Computed values

When Sc3CuSi2 (Pnma) is calculated with r²SCAN, the mean Bader basin volume V_Bader of Sc is 12.2 Å3, the mean Bader basin volume V_Bader of Cu is 18.6 Å3 and the mean Bader basin volume V_Bader of Si is 27.6 Å3.
When NiRu4Ir5 (P4/mmm) is calculated with r²SCAN, the mean Bader basin volume V_Bader of Ni is 9.9 Å3, the mean Bader basin volume V_Bader of Ru is 12.7 Å3 and the mean Bader basin volume V_Bader of Ir is 15.0 Å3.
When HfZr2Al (P4/mmm) is calculated with r²SCAN, the mean Bader basin volume V_Bader of Hf is 22.5 Å3, the mean Bader basin volume V_Bader of Zr is 20.0 Å3 and the mean Bader basin volume V_Bader of Al is 22.5 Å3.
We ran r²SCAN on Ag5Zn5Ga2 (C2/m) and found that its mean Bader basin volume V_Bader of Ag is 17.6 Å3, its mean Bader basin volume V_Bader of Zn is 13.8 Å3 and its mean Bader basin volume V_Bader of Ga is 15.9 Å3.
When LaCu2P2 (P-3m1) is calculated with r²SCAN, the mean Bader basin volume V_Bader of La is 20.9 Å3, the mean Bader basin volume V_Bader of Cu is 13.7 Å3 and the mean Bader basin volume V_Bader of P is 21.9 Å3.
When Ta2VC2 (R-3m) is calculated with r²SCAN, the mean Bader basin volume V_Bader of Ta is 14.7 Å3, the mean Bader basin volume V_Bader of V is 7.9 Å3 and the mean Bader basin volume V_Bader of C is 11.0 Å3.
When Ti12Zn3Sb (Pmmm) is calculated with r²SCAN, the mean Bader basin volume V_Bader of Ti is 14.2 Å3, the mean Bader basin volume V_Bader of Zn is 22.0 Å3 and the mean Bader basin volume V_Bader of Sb is 27.8 Å3.
We ran r²SCAN on La2PtAgZn (P21/m) and found that its mean Bader basin volume V_Bader of La is 24.5 Å3, its mean Bader basin volume V_Bader of Pt is 26.9 Å3, its mean Bader basin volume V_Bader of Ag is 30.0 Å3 and its mean Bader basin volume V_Bader of Zn is 18.6 Å3.
We ran r2SCAN+rVV10 on CsBSe2 (C2/c) and found that its mean Bader basin volume V_Bader of Cs is 37.7 Å3, its mean Bader basin volume V_Bader of B is 6.9 Å3 and its mean Bader basin volume V_Bader of Se is 34.8 Å3.
We ran r2SCAN+U on K2CaNpF8 (I-4m2) and found that its mean Bader basin volume V_Bader of K is 17.4 Å3, its mean Bader basin volume V_Bader of Ca is 12.2 Å3, its mean Bader basin volume V_Bader of Np is 15.8 Å3 and its mean Bader basin volume V_Bader of F is 15.0 Å3.
We ran r²SCAN on Ba4Pt2Zn (Cm) and found that its mean Bader basin volume V_Bader of Ba is 34.7 Å3, its mean Bader basin volume V_Bader of Pt is 38.9 Å3 and its mean Bader basin volume V_Bader of Zn is 40.2 Å3.
When Ti3VNi2 (Pmma) is calculated with r²SCAN, the mean Bader basin volume V_Bader of Ti is 11.1 Å3, the mean Bader basin volume V_Bader of V is 16.8 Å3 and the mean Bader basin volume V_Bader of Ni is 17.1 Å3.